BEEF-vdW predicts that neutral V_Te (site 6 of 8) in BiSn2Sb3Te8 (Cm) (relative to the pure elements, supercell of 42 atoms) (remark: doubtful: it includes the strain energy of another functional's geometry) has a formation energy of 1.34 eV.
DFT (PBEsol) predicts that Cl_O in Cu2BaO4 (I4_1/a) (site fraction 1/16) has a substitution energy of 1.00 eV.
DFT-LDA predicts that the In3Ag8 (100) surface (C2/m) (9.0 Å thick layer) has a work function of 4.25 eV.
DFT-LDA gives the perovskite zinc metagermanate (001) surface (Pnma) (7.5 Å thick layer) an electron affinity of 5.66 eV.
HSE06 hybrid DFT gives AgHfGe2 (P4/nmm) a density of states within about 0.4 eV of the Fermi level of 0.324 states/eV per atom.
r2SCAN meta-GGA gives O_P in Ti4N2PSb (P-6m2) (site fraction 1/4) a lattice constant a of 3.192 Å, a lattice constant c of 11.93 Å, a mean distance from the doped site to its 6 nearest neighbours of 2.473 Å and a change in volume per atom of -1.186 %.
TASK gives a sheet of AgSCO3F3 (R-3) (2 layers) an electron affinity of 2.72 eV.
r2SCAN+rVV10 predicts that ScSbSe (P4/nmm) has a density of states within about 0.2 eV of the Fermi level of 0.410 states/eV per atom.